First-principles data

| Formula | Space group | Case | Functional | Remark | Result |
|---|---|---|---|---|---|
| amorphous SiO2 film surface with an areal OH density of 4.1/nm² | - | reaction [C6H4N3]* + Ru(EtCp)2 → EtCp* + [C6H4N3]Ru(EtCp) (Ru(EtCp)2 = bis(ethylcyclopentadienyl)ruthenium) at a full inhibitor layer of benzotriazole (bound by benzotriazole + OH* → C6H4N3* + H2O; 2.1 per nm²), in-plane cell area 1.45 nm², pressure of the gas 10 Pa | transition-state theory on r2SCAN+rVV10 | not checked against measurements; a higher saddle may lie on the way; from a constrained structure, not a true saddle; one patch of a glass that a learned potential made; the slab has a lower form; with estimated vibrations | log10 of the site-normalized net reaction rate in s⁻¹ at 150 °C, with competing channels neglected -45.3; log10 of the site-normalized net reaction rate in s⁻¹ at 250 °C, with competing channels neglected -37.3; log10 of the site-normalized net reaction rate in s⁻¹ at 350 °C, with competing channels neglected -31.8 |
| Si(111), with one H on each top Si atom | - | etch step (*Si)SiBr3 → *SiBr + SiBr2(g) (SiBr2 leaving), 1.15 nm² cell | transition-state theory on r2SCAN+rVV10 | this method missed its lab check on barriers | decimal logarithm of the rate constant for surmounting the barrier (s⁻¹) at T = 25 °C -15.7; decimal logarithm of the rate constant for surmounting the barrier (s⁻¹) at T = 250 °C -3.4; decimal logarithm of the rate constant for surmounting the barrier (s⁻¹) at T = 600 °C 3.2 |
| the gas-phase dissociation MoSCl4 → MoSCl3 + Cl | - | - | r2SCAN-D4//ωB97X-D3(BJ) | not checked against measurements | bond dissociation energy (BDE) at 0 K 2.41 eV |
| zinc-blende GaP | F-43m | H on P's site, neutral, H relaxed off the site, like an interstitial beside a vacancy | HSE06 (partly with r2SCAN force constants) + T-matrix and Boltzmann transport | the same calculation in r2SCAN missed its lab check | phonon thermal conductivity at room temperature and a defect density of 1 × 10¹⁷ cm⁻³ 113 W/(m·K); phononic thermal conductivity at room temperature with 1 × 10¹⁸ defects per cubic centimeter 104 W/(m·K); phononic thermal conductivity at room temperature with 1 × 10¹⁹ defects per cubic centimetre 71.4 W/(m·K); 300 K lattice thermal conductivity at a defect density of 1E20 cm-3 32.7 W/(m·K); 300 K lattice thermal conductivity at a defect density of 1E21 cm-3 13.4 W/(m·K) |
| gas-phase reaction Ga(iPr)Cl2 → GaCl2 + iPr | - | - | a collision-limit estimate on r2SCAN-D4//PBE0-D3(BJ) | not checked against measurements | log10 of the upper-bound first-order rate constant (s⁻¹) in the high-pressure limit at 200 °C -8.4; log10 of the upper-bound first-order rate constant (s⁻¹) in the high-pressure limit at 300 °C -3.5; log10 of the upper-bound first-order rate constant (s⁻¹) in the high-pressure limit at 400 °C -0.1 |
| Mo adatom on a pseudomorphic monolayer of Ru on Mo(110) | - | - | transition-state theory on PBEsol | not checked against measurements; the added element's arrangement is assumed; the prefactor is assumed, and may be tenfold off | single-path rate of place exchange between adatom and surface atom at 25 °C 36 s⁻¹; single-path rate of place exchange between adatom and surface atom at 100 °C 8100 s⁻¹; single-path rate of place exchange between adatom and surface atom at 250 °C 4.3e+06 s⁻¹; single-path rate of place exchange between adatom and surface atom at 400 °C 1.5e+08 s⁻¹ |
| amorphous phase of In-Ga-Zn-O with 5:1:3 cation stoichiometry | - | O atom (bonded to 4 In; 3.94 Å from the defect) at interstitial H (charge -1; as a hydroxyl; nearest metals Zn at 2.4 Å, In at 2.6 Å, In at 2.7 Å, In at 2.7 Å and In at 2.8 Å) | DFT (r2SCAN) | not checked against measurements; a learned potential made the glass; it may ionize in a larger cell; metals trap two of the electrons, and in HSE06 such forms are almost never as stable as charge +1; without the cell's charged background, about 0.2 eV higher per unit of positive charge; with the core hole its sign may differ | initial-state O 1s binding energy relative to the average for oxygen in the defect-free film 0.56 eV; initial-state O 1s core-level shift (CLS) from the same atom's binding energy in the pristine structure 0.04 eV |
| gaseous YBr2 | - | - | PBE0-D3(BJ) | - | permanent dipole moment 2.92 D; highest occupied molecular orbital eigenvalue, ε_HOMO -5.08 eV; calculated HOMO-LUMO energy gap 2.53 eV; zero-point energy (ZPE) 3.3 kJ/mol; molar entropy under standard conditions of pressure, 298 K 330 J/(mol K); wavenumber of the strongest IR-active mode in the harmonic approximation 284 cm-1 |
| gas-phase reaction GeH(NMe2)3 → Ge(NMe2)3 + H | - | - | a collision-limit estimate on ωB97M(2)//PBE0-D3(BJ) | not checked against measurements | log10 of the upper-bound first-order rate constant (s⁻¹) in the high-pressure limit at 200 °C -20.6; log10 of the upper-bound first-order rate constant (s⁻¹) in the high-pressure limit at 300 °C -14.1; log10 of the upper-bound first-order rate constant (s⁻¹) in the high-pressure limit at 400 °C -9.4 |
| gas-phase dissociative ionization e⁻ + Si(iPr)Cl3 → SiCl3⁺ + iPr + 2 e⁻ | - | - | B2GP-PLYP-D3(BJ)//ωB97X-D3(BJ) | not checked against measurements | thermochemical threshold at 0 K 11.52 eV |
| gaseous ZrOBr⁻ | - | singlet, anion of: bromooxozirconium | ωB97X-D3(BJ) | - | net atomic charge of zirconium in the Hirshfeld scheme -0.09 e; net atomic charge of oxygen in the Hirshfeld scheme -0.54 e; net atomic charge of bromine in the Hirshfeld scheme -0.37 e |
| substitutional N on the O site in amorphous In-Zn-O (In:Zn = 1:3) | - | at an O site with original bond lengths of 1.97, 1.99 and 2.06 Å (Zn–O) and 2.22 Å (In–O) | HSE06 (relaxed in HSE06) | a learned potential made the glass; not checked against measurements, and a related check on crystals missed; one site in one model | effective correlation energy U_eff -0.22 eV |
| rhombohedral Sb2Te3 | - | carbon-on-antimony substitution (CSb) | hybrid DFT (HSE06) | this method missed its lab check | highest thermodynamically stable charge state 1 e; lowest thermodynamically stable charge state -1 e |
| hydroxylated (-111) surface of monoclinic ZrO2, with 4.5 bridging OH groups per nm² | - | Mo(CO)6 adsorbed, in-plane cell area 1.33 nm², pressure of the gas 10 Pa | transition-state theory on optB88-vdW//r2SCAN+rVV10 | not checked against measurements | lg θeq for molecular adsorption at 250 °C, with no reactions considered -6.9 |
| gas-phase reaction AlH2(CH2CHCH2) → AlH(CH2CHCH2) + H | - | - | a collision-limit estimate on r2SCAN-D4//PBE0-D3(BJ) with Lindemann falloff | not checked against measurements | upper-limit log10 k (k in s⁻¹) at 300 °C with 100 Pa of N2 as bath gas -12.8 |
| NiSi | Pnma, #62 | migration of the palladium interstitial, lattice constants ordered as b < a < c | DFT (r2SCAN) | - | Bader atomic charge of palladium in the transition-state configuration -0.85 e; μ(Pd) at the transition state 0.0 μB; relaxation volume at the saddle point 20.6 Å3; shortest Pd–Si separation in the transition-state geometry 2.21 Å; shortest Pd–Ni separation in the transition-state geometry 2.38 Å |